r²SCAN+rVV10 predicts that SnIr2O6 (space group Pmma) has a volume of 11.0 Å³ per atom.
r2SCAN predicts that Hf4 Pt1 Si5 (space group #12) has a volume of 16.5 Å³ per atom.